Formula	Symmetry	System	Theory	Filled surface-state level above Ev [eV]	Isotropic part of the surface stress tensor (positive for tension) [N/m]
Cs3TiCl6(111) surface	C2/c	outermost layer Cs, subsurface Cs and Cl	r²SCAN+U+rVV10	0.13	0.1